Calculated properties

Crystal, Case, Functional, Remark, Initial-state energy (molecule next to the bond) referenced to the free gas and the bare glass [eV]
non-crystalline SiCN hydrogenated to 39 at.% H (cell formula Si₃₆N₂₂C₂₈H₅₄), "reaction Si-N + HCl → Si-Cl + H-N of one molecule with one Si-N bond, a single 1.77 Å bond taken as typical, Si under attack has 1 Si–N and 3 Si–C bonds, leaving N bridges 3 Si with angles of 113° and 119° to the attacked bond", r2SCAN on r2SCAN+rVV10 geometries, not checked against measurements; the glass is a bond-switching model, -0.19
PSG with a 1:8 P:Si atomic ratio (modeled as Si₃₂P₄O₇₄), "reaction P=O + H2O → P(OH)-OH of one molecule with one P=O bond, at one 1.46 Å bond picked as typical, with the attacked P bonded to 4 O, and the double bond's O to 1 P", r2SCAN+rVV10, not checked against measurements; the glass is a bond-switching model, -0.61
amorphous SiC:H with a hydrogen content of 42 at.% (simulation cell Si₄₀C₄₄H₆₀), "reaction Si-Si + NH3 → Si-NH2 + H-Si of one molecule with one Si-Si bond, at one 2.39 Å bond picked for a low transition state, with the attacked Si bonded to 2 C and 2 Si, and the leaving Si to 1 H, 2 C and 1 Si at angles of 98°, 116° and 116° to the bond", r2SCAN on r2SCAN+rVV10 geometries, not checked against measurements; the glass is a bond-switching model, 0.22
organosilicate glass (SiCOH) with two methyl groups to three Si (modelled as Si27C18O45H54), "reaction Si-O + H2S → Si-SH + H-O of one molecule with one Si-O bond, at one 1.62 Å bond picked as typical, with the attacked Si bonded to 3 O and 1 C, and the leaving O to 2 Si at an angle of 150° to the bond", PBE0-D3(BJ) on r2SCAN+rVV10 geometries, not checked against measurements; the glass is a bond-switching model, -0.36
amorphous SiBCN network in which 8% of the atoms are hydrogen (simulation cell Si₂₈B₂₄N₅₄C₈H₁₀), "reaction B-N + NH3 → B-NH2 + H-N of one molecule with one B-N bond, cleaving one typical 1.44 Å bond, attacked B center with 2 N and 1 C ligands, leaving N linked to 2 B and 1 Si, angles to the bond at the leaving atom 98° and 129°", PBE0-D3(BJ) on r2SCAN+rVV10 geometries, not checked against measurements; the glass is a bond-switching model; this glass's gap and easiest reactions may be those of defects, -0.55
hybrid organosilica glass (SiCOH) with CH₂ substituted for one in four bridging oxygens (simulation cell Si₃₂C₁₆O₄₈H₃₂), "reaction Si-C + HF → Si-F + H-C of one molecule with one Si-C bond, scission of a representative 1.86 Å bond, with 2 O and 2 C around the attacked silicon and 2 H and 2 Si around the leaving carbon, whose other bonds lie 108°, 110° and 118° from it", rev-vdW-DF2 on r2SCAN+rVV10 geometries, not checked against measurements; the glass is a bond-switching model, -0.48
densified amorphous SiO2, "reaction Si-O + H2O → Si-OH + H-O of one molecule with one Si-O bond, at one 1.65 Å bond picked for a low transition state, with the attacked Si bonded to 4 O, and the leaving O to 2 Si at an angle of 123° to the bond", rev-vdW-DF2 on r2SCAN+rVV10 geometries, not checked against measurements; the glass is a bond-switching model, -0.29
Si-rich a-SiN:H with 13 at.% H (Si₅₂N₅₆H₁₆ model), "reaction Si-N + H2O → Si-OH + H-N of one molecule with one Si-N bond, scission of a representative 1.71 Å bond, with 4 N around the attacked silicon and 3 Si around the leaving nitrogen, whose other bonds lie 105° and 117° from it", rev-vdW-DF2 on r2SCAN+rVV10 geometries, not checked against measurements; the glass is a bond-switching model, -0.44
borophosphosilicate glass (BPSG) with 3 B and 2 P atoms per 14 Si atoms (Si₂₈B₆P₄O₇₅ cell), "reaction P=O + NH3 → P(NH2)-OH of one molecule with one P=O bond, at one 1.46 Å bond picked for a low product, with the attacked P bonded to 4 O, and the double bond's O to 1 P", r2SCAN on r2SCAN+rVV10 geometries, not checked against measurements; the glass is a bond-switching model; other bonds change too, -1.23
organosilicate glass (SiCOH) with one methyl group to three Si (modelled as Si30C10O55H30), "reaction Si-O + HCl → Si-Cl + H-O of one molecule with one Si-O bond, at one 1.63 Å bond picked for a low product, with the attacked Si bonded to 3 O and 1 C, and the leaving O to 2 Si at an angle of 151° to the bond", PBE0-D3(BJ) on r2SCAN+rVV10 geometries, not checked against measurements; the glass is a bond-switching model, -0.06
fluorosilicate glass (SiOF) with 7% F (modelled as Si36F8O68), "reaction Si-F + HBr → Si-Br + HF of one molecule with one Si-F bond, at one 1.57 Å bond picked as typical, with the attacked Si bonded to 1 F and 3 O, and the leaving F to 1 Si", rev-vdW-DF2 on r2SCAN+rVV10 geometries, not checked against measurements; the glass is a bond-switching model, -0.36
amorphous carbon-doped silicon oxide (SiCOH) with a methyl/Si molar ratio of unity (represented by Si₂₂C₂₂O₃₃H₆₆), "reaction Si-CH3 + H2O → Si-OH + CH4 of one molecule with one Si-CH3 bond, scission of a representative 1.84 Å bond, with 3 O and 1 C around the attacked silicon and 3 H and 1 Si around the leaving carbon, whose other bonds lie 111°, 111° and 111° from it", r2SCAN+rVV10, not checked against measurements; the glass is a bond-switching model, -0.58